DFT results

Within r2SCAN+rVV10, SiMe3Cl adsorbed on GaN(10-10), with one F on each top Ga and one H on each top N (coverage 1.01 × 10¹⁴ cm⁻², molecular state) (remark: at best metastable, as a reacted form is lower in r2SCAN+rVV10) is found to have a shortest hydrogen bond donated by surface N-H groups, H···Cl distance of 2.60 Å and a largest change in Si–Cl bond distance upon adsorption of 0.025 Å. EtSH adsorbed on AlN(0001), with OH on three in four of the top Al atoms and H2O on the rest (coverage 1.00 × 10¹⁴ cm⁻², molecular state) was studied in r2SCAN+rVV10 (remark: the slab has an unscreened polarization field; the surface is metastable, as it has a lower form), where its minimum H-bond length, adsorbate S-H···O (H···acceptor distance) equals 2.04 Å and its largest change in S–H bond distance upon adsorption equals 0.010 Å.